DFT results

When a (100)-oriented surface of PrTeCl [#129] (thickness t = 6.6 Å) is calculated with PBEsol+SOC, the E_vac − EF is 4.87 eV.
When a sheet of Ga2Te5 [Cmc21] (1 layer) is calculated with HSE12s, the E_vac − E_CBM is 3.84 eV.
We ran DFT-HSE06 on a neutral Si-on-Ru antisite (14-fold site) in Ru5Si3 [#193] (32-atom supercell, Ru-rich conditions) (remark: doubtful: it includes the strain energy of another functional's geometry) and found that its defect formation energy is 1.76 eV.
When the (010) surface of SrLaAu3 [Cmcm] (14.3 Å film) is calculated with DFT-r2SCAN, the near-Fermi-level density of states (DOS, window half-width ≈ 0.2 eV) is 0.606 states/eV per atom.
When a (100)-oriented surface of Rb2VF2Br4 [#139] (thickness t = 11.2 Å) is calculated with DFT-HSE06, the total magnetic moment per atom is 0.11 Bohr magnetons per atom.
When a (101)-oriented surface of CsRu2As2 [#139] (thickness t = 15.5 Å) is calculated with DFT-r2SCAN, the average nearest-neighbor distance ⟨dNN⟩ is 2.655 Å, the vertical distance between the film's topmost and bottommost nuclei is 14.39 Å and the shortest nearest-neighbor distance is 2.353 Å.
When a (10-10)-oriented surface of YbAuIn [#189] (thickness t = 20.2 Å) is calculated with DFT-HSE06 (remark: doubtful), the near-Fermi-level density of states (DOS, window half-width ≈ 0.2 eV) is 0.417 states/eV per atom.
We ran r2SCAN+D3(BJ)-ATM on a C substitutional on N (next to 1 Mg, 2 Sc and 1 Sn) in MgScSnN3 [#9] (1 of 24 replaced) and found that its computed occupied-unoccupied gap is 0.889 eV.
When a (110)-oriented surface of Ti2NbZn3 [#123] (thickness t = 7.9 Å) is calculated with DFT-HSE06, the near-Fermi-level density of states (DOS, window half-width ≈ 0.2 eV) is 0.833 states/eV per atom.
When Ga2AsBi [#122] is calculated with DFT-r2SCAN, the ΔEf is -0.21 eV/atom.
When a neutral Nb vacancy in NiNb2S6 [C2/m] (27-atom cell, from the pure elements) is calculated with DFT-r2SCAN (remark: doubtful: it includes the strain energy of another functional's geometry), the defect formation energy is 6.72 eV.
We ran PET-OMAD-S (machine-learned potential) on Be2Cd2Sn3PbAs8 [#5] and found that its ΔEf is -0.07 eV/atom.
We ran PBEsol+DMFT on a Cr substitutional on Mn in Sc2TiMnSi2 [#115] (1 of 4 replaced) and found that its maximum long-time d-shell magnetic moment in the paramagnetic phase is 1.661 Bohr magnetons and its maximum equal-time d-shell moment is 2.556 Bohr magnetons.
We ran DFT-r2SCAN on a (100)-oriented surface of HfCo2Ga5 [#139] (thickness t = 9.8 Å) and found that its average nearest-neighbor distance ⟨dNN⟩ is 2.489 Å, its vertical distance between the film's topmost and bottommost nuclei is 8.137 Å and its shortest nearest-neighbor distance is 2.358 Å.
We ran DFT-r2SCAN on a (001)-oriented surface of BaIr4Ge6 [#121] (thickness t = 4.5 Å) and found that its surface energy per unit area is 1.27 J m-2.
When a Pd substitutional on Ir (12-fold site) in Hf3Ir5B2 [#127] (x_Pd = 5%) is calculated with DFT-r2SCAN, the near-Fermi-level density of states (DOS, window half-width ≈ 0.4 eV) is 0.304 states/eV per atom.